First-principles data

At the vdW-DF3-opt2 level, Cr12Ir3Rh (Fm-3) shows a density of states within about 0.4 eV of the Fermi level of 1.390 states/eV per atom.
According to r2SCAN-L, Mn2Fe2NiPd2 (I4mm) has a density of states within about 0.4 eV of the Fermi level of 0.915 states/eV per atom, a spin polarisation near the Fermi level of 6.73 % and a largest spin moment on one atom of 3.271 μB.
According to HSE06, VCr3 (P4/mmm) has a density of states within about 0.4 eV of the Fermi level of 0.439 states/eV per atom.
According to HSE06, a neutral boron interstitial defect (B_i) in MgSc2Sn (P4/mmm) (32-atom host supercell) has a density of states within about 0.4 eV of the Fermi level of 0.670 states/eV per atom.
According to PBEsol, neutral antisite strontium on the lanthanum sublattice (Sr_La) (next to 1 La, 12 Rh and 3 Sr) in SrLa3Rh8 (R3m) (36-atom host supercell) has a density of states within about 0.4 eV of the Fermi level of 0.847 states/eV per atom.
According to r2SCAN, the neutral silver self-interstitial (Ag_i) in NiAuAgIn2 (P3m1) (30-atom host supercell) has a density of states within about 0.4 eV of the Fermi level of 0.471 states/eV per atom.
According to r2SCAN+rVV10, neutral antisite tellurium on the titanium sublattice (Te_Ti) in TiMoS2Te2 (P-6m2) (24-atom host supercell) has a density of states within about 0.4 eV of the Fermi level of 0.464 states/eV per atom, a net spin moment of the cell of 0.000 μB and a largest spin moment on one atom of 0.000 μB.
According to vdW-DF2, iron at the indium position (Fe_In) in L12 Pt3In (Pm-3m) (1-in-8 replacement) has a density of states within about 0.4 eV of the Fermi level of 0.852 states/eV per atom, a spin polarisation near the Fermi level of -3.16 % and a largest spin moment on one atom of 3.317 μB.